First-principles data

Task: estimate the r2SCAN result for orthorhombic WCu3 in Pmm2, no. 25 (same cell size and shape as WAl3).
Answer: density of states within about 0.2 eV of the Fermi energy 0.706 states/eV per atom, mean magnitude of the group velocity on the Fermi surface 3.033 10⁵ m/s, unscreened plasma energy averaged over polarisation directions 3.892 eV and ρ × λ (directional average) 12.90 10⁻¹⁶ Ω m²